DFT results

Q: What does PBEsol on rescaled r2SCAN geometries give for cleavage along the (001) plane of Bi2O2Se (I4/mmm, No. 139) (anti-ThCr2Si2-type structure, with a stepped cut in a cell of 3.89 × 7.79 Å) (remark: not checked against measurements; the clean faces are a reconstruction, which may need heat to form; may depend on the slab's thickness)?
A: The relaxed work of separation W_sep for the lowest-energy structure found with r2SCAN (both surfaces combined) is 1.09 J/m^2.

Q: What does r2SCAN+rVV10 give for the band of the symmetric B-Cl stretch of Cl bonded to B (mixed with the motion of the slab's own bonds; Si-B stretch of B bonded to two Cl and Si; the lower in wavenumber of 2 such; one mode per cell) at the reacting site after the step BCl3(g) → BCl2* + Cl* (at two bonded surface atoms (bare Si and bare Si)) on Si(110) with adsorbed H covering the rest of the surface (1.3 nm² cell) (remark: not checked against measurements; the product may have lower forms; less sure, as it couples to atoms that were held)?
A: The IR intensity per cell with the field normal to the surface is 1.0 km/mol.

Task: estimate the transition-state theory on HSE06-D3(BJ)//r2SCAN+rVV10 result for the reaction O-H* + (O)2Zr(NEtMe)2* → (O)3Zr(NEtMe)* + HNEtMe (later ligand exchange; following O-H* + Zr(NEtMe)4 → O-Zr(NEtMe)3* + HNEtMe and then O-H* + O-Zr(NEtMe)3* → (O)2Zr(NEtMe)2* + HNEtMe; the grafted Zr is bonded to four O of the surface) on hydroxylated monoclinic ZrO2(-111) surface bearing 4.5 bridging OH per nm² (1.33 nm² cell) (remark: r2SCAN+rVV10 missed its lab check on barriers; may be largely strain; the products lie above the transition state).
Answer: lg(k/s⁻¹) from an intermediate at 100 °C 4.7, lg(k/s⁻¹) from an intermediate at 200 °C 6.4, lg(k/s⁻¹) from an intermediate at 300 °C 7.4 and lg(k/s⁻¹) from an intermediate at 400 °C 8.2

Q: What does r2SCAN give for an O atom (bonded to 1 In, 1 Ga and 1 Zn; 3.85 Å from the defect) at interstitial H (charge -1; as a hydroxyl; nearest metals Ga at 2.3 Å, Zn at 2.4 Å, In at 3.0 Å, Ga at 3.1 Å and In at 3.1 Å) in In-Ga-Zn oxide (amorphous, 1:1:2 metal atomic ratio) (remark: not checked against measurements; a learned potential made the glass; it may ionize in a larger cell; metals trap two of the electrons, and in HSE06 such forms are almost never as stable as charge +1; without the cell's charged background, about 0.2 eV higher per unit of positive charge; with the core hole its sign may differ)?
A: The initial-state chemical shift of the O 1s binding energy from its mean in the defect-free film is -0.55 eV and the change in the atom's initial-state O 1s binding energy on introducing the defect is -0.22 eV.

Q: What does r2SCAN give for interstitial O near the interface of SiO2 on Si3N4 (1.4 Å into the amorphous Si3N4 from interface 2, bonded to 2 Si at charge +2, bonded to 2 Si at charge -2, Fermi level at the VBM of amorphous Si3N4, against O2 molecules) (remark: one site in one model; its depth differs with its charge; not checked against measurements)?
A: The E_f (q = -2) is 1.19 eV.

Q: What does r2SCAN+rVV10 with HSE06 band edges give for Pd in an interstitial position in As2Se3 (C2/m, No. 12) (in the growth that favours it most, with chemical potentials relative to the elements of -0.9 eV for Pd) (remark: a lower state may be missing; not checked against measurements)?
A: The E_form at the VBM (q = +2) is 0.72 eV, the E_form at the VBM (q = +1) is 0.99 eV, the E_form at the VBM (q = 0) is 1.25 eV and the defect formation energy with E_F halfway between the VBM and CBM is 1.25 eV.

Task: estimate the HSE06 result for C_i near the interface of nitrided SiO2 with polar-face 4H-SiC (0.6 Å into the amorphous SiO2 from interface 2, the C face, (000-1), of 4H-SiC against nitrided SiO2, bonded to 2 C at charge +2, bonded to 1 C + 3 Si at charge -2) (remark: one site in one model; shallow levels aren't counted; includes a wider rearrangement of the stack; its rebonding leaves an atom further out short of a bond; the defect moves or rebonds away from this site).
Answer: stable charge state in the p-type limit (E_F at the top of the 4H-SiC valence band) 1 e and stable charge state at the CBM of 4H-SiC 0.00 e

Q: What does rev-vdW-DF2//r2SCAN+rVV10 give for the reaction O-H* + O-SiMe(OMe)2* → (O)2SiMe(OMe)* + MeOH (later ligand exchange; following O-H* + SiMe(OMe)3 → O-SiMe(OMe)2* + MeOH; the grafted Si is bonded to one O of the surface) on non-crystalline SiO2 bearing 4.1 surface OH groups per nm² (1.45 nm² cell) (remark: not checked against measurements; one patch of a glass that a learned potential made)?
A: The reaction energy to the separated products is 0.66 eV, the reaction energy excluding product desorption is 0.33 eV and the desorption energy of the gaseous byproduct is 0.33 eV.

Task: estimate the HSE06 result for an Os atom occupying a Si lattice site in 4H-SiC (4H polytype, charge +1, spin 1/2, on the quasi-cubic site of Si, about Cs symmetry, nucleus: Os with 4 C at 1.95 to 1.98 Å, part of the defect and with the most spin) (remark: transition-metal guests' couplings missed their lab check; the orbital term is left out, and may be large; the isotropic part lacks core polarization; in a test radical the isotropic part was over 25% off the all-electron value).
Answer: axial part b of the ¹⁸⁹Os hyperfine interaction (A∥ = a_iso + 2b) -65.4 MHz

Q: What does HSE06 ΔSCF give for a Zn atom (bonded to 4 O at 1.92 to 2.08 Å; 4.5 Å from the defect's centre; 1.4 Å into the amorphous SiO2 from the interface) at an O vacancy with added N (charge +5; 2.1 Å into the amorphous InGaZnO4 from the interface) in a stack of amorphous SiO2 on amorphous InGaZnO4 (remark: atoms' shifts narrowly missed their lab check; one small model of the interface; includes a wider rearrangement of the stack; an unsure alignment; atoms move off their sites; the passivant doesn't stay bonded at the defect)?
A: The Zn 2p core-level shift (CLS) referenced to the same atom in the defect-free cell is 1.93 eV.

Q: What does r2SCAN give for a Mg atom occupying an Al lattice site adjacent to a N atom occupying an O lattice site in rhombohedral LaAlO3 (in its lowest form at each charge) (remark: rough, as the host's stress is far from linear; the supercell may bias an open shell's anisotropy; not checked against measurements)?
A: The lowest of the three principal elastic dipole components, charge +3, Fermi level pinned to the VBM (positive = lattice dilation) is 8.3 eV, the intermediate principal value of the elastic dipole tensor (positive = expansive) for charge state +3, Fermi level at the VBM is 22.8 eV and the P_max(q = +3, E_F = E_VBM), largest eigenvalue of the elastic dipole tensor (positive = expansion) is 37.7 eV.

Q: What does HSE06 on r2SCAN geometries give for an O atom (bonded to 2 In, 1 Ga and 1 Zn; 2.26 Å from the defect) at an O vacancy (charge +2; the missing O was bonded to 2 In, 1 Ga and 1 Zn; nearest metals Ga at 1.6 Å, Zn at 1.9 Å, In at 2.5 Å, In at 2.7 Å and In at 3.3 Å) in In-Ga-Zn oxide (amorphous, 2:1:2 metal atomic ratio) (remark: such values missed their lab check; a learned potential made the glass; includes a lasting rearrangement of the glass; the sign means little, as η is near 1)?
A: The NQCC C_Q for ¹⁷O is 3.58 MHz.

Q: What does r2SCAN give for Ga-site-doped GaSb (F-43m) with 2.7×10²⁰ Si atoms per cm³ (1.56% of that sublattice) (periodic array of neutral dopants, at the undoped r2SCAN+rVV10 lattice, site symmetry -43m) (remark: not checked against measurements)?
A: The average Si nearest-neighbor distance is 2.622 angstrom, the off-site displacement of the silicon atom is 0.00 angstrom and the average nearest-neighbor distance of the replaced atom in the undoped crystal is 2.643 angstrom.

Q: What does PBEsol on HSE06 geometries give for Ta on Hf's site next to interstitial N in monoclinic HfO2 (P21/c) (charge +1, spin 1/2, about C1 symmetry, nucleus: O with 3 Hf at 2.05 to 2.08 Å, 3.16 Å from the atom with the most spin) (remark: this charge is never the stable one)?
A: The isotropic ¹⁷O HFCC is -10.0 MHz, the electron–nuclear dipolar coupling constant T for ¹⁷O (A∥ = A_iso + 2T) is -8.35 MHz, the nuclear quadrupole coupling constant of ¹⁷O is -0.88 MHz and the atomic spin population (Voronoi partitioning) is 0.050 electrons.

Task: estimate the r2SCAN result for a Be atom occupying an Al lattice site adjacent to a Si atom occupying an Al lattice site in w-AlN (charge 0, C1 symmetry, local vibrational mode: the highest of 2, mostly of atoms other than the defect's Si and Be, in a phonon gap) (remark: its lab check passed, but had no case like this).
Answer: harmonic vibrational frequency 599 cm-1

Q: What does r2SCAN give for a Zn atom (bonded to 4 O; 3.85 Å from the defect) at an O vacancy (charge 0; the missing O was bonded to 1 Ga and 2 Zn; nearest metals Ga at 1.5 Å, Zn at 1.5 Å, Zn at 1.8 Å, Ga at 3.1 Å and Zn at 3.2 Å) in amorphous Ga-Zn oxide (Ga:Zn = 1:5) (remark: such values missed their lab check; a learned potential made the glass)?
A: The ⁶⁷Zn C_Q is 23.9 MHz and the EFG asymmetry parameter η is 0.82.